Calculated properties

| Crystal | Symmetry | System | Method | Result | experiment |
|---|---|---|---|---|---|
| VO₂(M1) | - | bands: r2scan, kelvin: 600 | r2SCAN+DMFT on the frontier bands at 600 K, paramagnetic | calculated paramagnetic-state energy gap from dynamical mean-field theory applied to the frontier bands 1.3 eV; lasting local magnetic moment from dynamical mean-field theory for the frontier bands 1 μB | VO2 (P21/c): band gap = 0.6 eV |
| ZrMoO4 | I41/amd | - | r2SCAN+DMFT on the frontier bands at 600 K, paramagnetic | calculated paramagnetic-state energy gap from dynamical mean-field theory applied to the frontier bands 2.8 eV; lasting local magnetic moment from dynamical mean-field theory for the frontier bands 2 μB | - |
| CaMoO3 | Pnma | bands: r2scan, kelvin: 600 | r2SCAN+DMFT on the frontier bands at 600 K, paramagnetic | calculated paramagnetic-state energy gap from dynamical mean-field theory applied to the frontier bands 0.0 eV | - |
| MgV₂O₄ | I4₁/a | bands: r2scan, kelvin: 600 | r2SCAN+DMFT on the frontier bands at 600 K, paramagnetic | calculated paramagnetic-state energy gap from dynamical mean-field theory applied to the frontier bands 2 eV; lasting local magnetic moment from dynamical mean-field theory for the frontier bands 2 μB | - |